{"compound": "rhombohedral MgHf₃Fe₈", "space_group": "R3m", "method": "DFT (r2SCAN)", "states at Fermi level with spin-orbit coupling [per eV per atom]": 0.59, "cohesive energy with spin-orbit coupling [eV/atom]": 4.87}
{"compound": "tetragonal CaPd₂AsP", "space_group": "I4/mmm", "method": "DFT (r2SCAN)", "colour CIELAB (L*)": 76, "colour CIELAB (a*)": 2, "colour CIELAB (b*)": 9, "colour CIELAB (C*)": 9}
{"compound": "monoclinic NaTlN", "space_group": "C2/m", "method": "DFT (r2SCAN)", "absorption of a small sphere in water (400 to 700 nm) [μm²/μm³]": 19, "absorption of a small sphere in water (700 to 1350 nm) [μm²/μm³]": 5.5}
{"compound": "monoclinic BaBiSb", "space_group": "P2₁/m", "method": "r²SCAN+rVV10", "field gradient Vzz (Ba) [×10²¹ V/m²]": 3.30, "field gradient's asymmetry (Ba)": 0.09, "quadrupole coupling size (Ba) [MHz]": 18.8, "highest NQR line (Ba) [MHz]": 9.42, "field gradient Vzz (Bi) [×10²¹ V/m²]": -90.2, "field gradient's asymmetry (Bi)": 0.22}
{"compound": "monoclinic C₁₇H₁₄N₄S", "space_group": "P2₁", "method": "r²SCAN+rVV10 shifted to the HSE06 gap", "refractive index at 589 nm (at 11° from c)": 1.87, "refractive index at 589 nm (at 29° from a)": 2.15, "refractive index at 589 nm (along b)": 2.24}
{"compound": "monoclinic NaAlH₃BP₂O₁₀", "space_group": "C2/c", "method": "DFT (r2SCAN)", "elastic constant (C11) [GPa]": 133, "elastic constant (C12) [GPa]": 25.7, "elastic constant (C13) [GPa]": 25.5, "elastic constant (C22) [GPa]": 136, "elastic constant (C23) [GPa]": 73.7, "elastic constant (C33) [GPa]": 173}
{"compound": "Th6Mn23-type Yb6Fe23", "space_group": "Fm-3m", "method": "DFT (r2SCAN)", "electrons per atom (filled shells, Yb 5d)": 2.4, "band centre from the Fermi level (filled shells, Yb 5d) [eV]": -2.24, "electrons per atom (filled shells, Yb 4f)": 13.5, "band centre from the Fermi level (filled shells, Yb 4f) [eV]": -0.99, "electrons per atom (filled shells, Fe 3d)": 6.7, "band centre from the Fermi level (filled shells, Fe 3d) [eV]": -2.38}
{"compound": "hexagonal Ba₂Au₃Ga₆", "space_group": "P-62m", "method": "DFT (r2SCAN)", "unscreened plasma energy of free electrons [eV]": 3.58, "least unscreened plasma energy over polarisations [eV]": 3.18, "lowest plasmon [eV]": 11.39, "plasmonic quality −ε1/ε2 at 633 nm": 0.35, "sunlight absorbed by an opaque piece [%]": 37, "daylight through a 10 nm film [%]": 30}
{"compound": "TaMo3Fe8", "space_group": "P3m1", "method": "DFT (r2SCAN)", "states at the Fermi level per eV per atom of its element (Ta 5d)": 0.58, "states at the Fermi level per eV per atom of its element (Mo 4d)": 0.69, "states at the Fermi level per eV per atom of its element (Fe 3d)": 0.46}
{"compound": "orthorhombic Zr₂TaAl", "space_group": "Pmmm", "method": "DFT (r2SCAN)", "resistivity times mean free path along worst axis [×10⁻¹⁶ Ω m²]": 25.6}
{"compound": "Mn2GaN", "space_group": "C2/m", "method": "DFT (r2SCAN)", "nearest neighbours (Mn–N) [Å]": 2.00, "nearest neighbours (Mn–Ga) [Å]": 2.70}
{"compound": "monoclinic Hf(Se₂O₅)(SeO₄)", "space_group": "Cc", "method": "DFT (r2SCAN)", "calculated band gap [eV]": 4.31}